compound & space group & case & functional & mean transverse strain [%] \\
\hline
Sm2YCdZn4 & R-3m & -2% uniaxial strain along [0001] & DFT (LDA) & 0.389 \\
Ga3PAs2 & P3m1 & -1% uniaxial strain along [1-100] & DFT-PBEsol & 0.225 \\
wurtzite aluminum nitride & P6$_{3}$mc, #186 & +1% uniaxial strain parallel to [1$\bar{1}$00] & DFT-PBEsol & -0.254 \\
Mo2S2SeTe & P3m1 & +2% uniaxial strain along [11-20] & PBE+D3(BJ) & -0.370 \\